First-principles data

| Compound | Case | Theory | Remark | ¹⁷O quadrupolar coupling constant C_Q [MHz] |
|---|---|---|---|---|
| a-InGaZnO4 | O atom (bonded to 2 In and 2 Ga; 3.52 Å from the defect) at an O vacancy (charge +2; the missing O was bonded to 2 In, 1 Ga and 1 Zn; nearest metals In at 2.3 Å, In at 2.3 Å, Zn at 2.5 Å, Ga at 2.9 Å and Ga at 3.2 Å) | HSE06 on r2SCAN geometries | such values missed their lab check; a learned potential made the glass; the sign means little, as η is near 1 | 2.80 |